First-principles data

Task: estimate the r2SCAN meta-GGA result for CaAg4In2 (R-3m).
Answer: plasma frequency 5.68 eV, root-mean-square Fermi velocity 8.89 ×10⁵ m/s, resistivity–mean free path product (ρλ) 14.2 ×10⁻¹⁶ Ω m², lowest Drude plasma frequency 4.75 eV, largest intraband plasma frequency 6.10 eV and electrical resistivity times electron mean free path (ρ·λ) for transport along the best axis 13.1 ×10⁻¹⁶ Ω m²